DFT results

Compound; Symmetry; Case; Functional; Result
ordered Sn0.1Ge0.3Si0.6; Imm2, no. 44; Ga-for-Si substitution (GaSi) (site 1 of 6), 1 of 18 replaced; HSE06 hybrid DFT; "calculated largest energy gap near the Fermi level 0.427 eV; calculated HOMO-LUMO energy gap ΔEHL 0.000 eV"
Zr2Hf3S6Te4; P1, no. 1; neutral Te vacancy (VTe) (site 3 of 4), 30-atom supercell; optB88-vdW; mean density of states in a window of roughly ±0.4 eV centred on EF 0.395 states/eV per atom
CoAu2In2; P3m1; Cu substituting for Au (11-fold site), 1 in 12; r2SCAN meta-GGA; "mean density of states in a window of roughly ±0.4 eV centred on EF 0.517 states/eV per atom; DOS spin polarization near EF -39.75 %; total spin magnetic moment of the cell 9.428 Bohr magnetons; max. atomic spin moment ms 1.754 Bohr magnetons"
In3Ir2Sc3; P-62m, no. 189; -; PET-OMAD-S (machine-learned potential); bulk modulus K 108 GPa